First-principles data

1. AgAlS2 [P3m1]: G0W0 from r2SCAN (with r2SCAN's spin-orbit coupling added) computed direct QP gap (G₀W₀+SOC) 3.14 eV, computed difference between the direct and fundamental band gaps (G0W0+SOC) 0.07 eV
2. Fe2Ir3 [R-3m]: DFT (r2SCAN) calculated density 16.92 g/cm^3, formation energy ΔE_cp relative to the most competing phases 88 meV per atom, cohesive energy E_c 6.22 eV/atom, density of states at the Fermi level 0.88 per eV per atom
3. NaCaCoF6 [P321]: r2SCAN+U (remark: the magnetic order is undecided) magnetization M 0.1 μB per atom
4. ZrTi2Ni [Cmcm]: DFT (r2SCAN) magnetization M 0.0 μB per atom
5. YMn3Ni2 [P6/mmm]: DFT (r2SCAN) (remark: the magnetic order is undecided) magnetization M 0.5 μB per atom
6. Mo3Bi [P4/nmm]: r2SCAN+rVV10 E_form 0.0 eV/atom
7. PdCu2Bi [P1]: r2SCAN+rVV10 magnetization M 0.0 μB per atom
8. GdTi4Fe5 [P4/m]: DFT (r2SCAN) magnetization M 0.3 μB per atom
9. LiBa2Ge3 [P6/mmm]: DFT (r2SCAN) B_0 40 GPa
10. Y2Zn3N4 [P-3m1]: the learned potential PET-MAD, at its own relaxed structure and not DFT's equilibrium volume predicted by a machine-learned interatomic potential 12.94 Å³ per atom, E_f (MLIP energies, MLIP-relaxed geometries) -0.853 eV/atom, MLIP energy above competing phases (MLIP-relaxed structures) 100 meV per atom
11. Hf2Mn3Al [R-3m], (11-20) surface plane: DFT (r2SCAN) surface energy γ 2.1 J m-2
12. HgCdSe2 [Pna21]: a fit to the RPA's screening (on r2SCAN's bands) inverse screening length 1.15 Å⁻¹
13. FeScAlCrTe6 [P21/m]: r2SCAN+rVV10 calculated density 5.77 g/cm^3, formation energy ΔE_cp relative to the most competing phases 43 meV per atom, cohesive energy E_c 3.76 eV/atom, density of states at the Fermi level 0.22 per eV per atom
14. Co2Al2S5 [C2]: r2SCAN+rVV10 E_form -0.9 eV/atom
15. Mn2FeS3 [I4/mmm]: DFT (r2SCAN) computed min. direct gap 0.26 eV
16. MgTi3O6 [Ia-3]: DFT (r2SCAN) E_form -3.2 eV/atom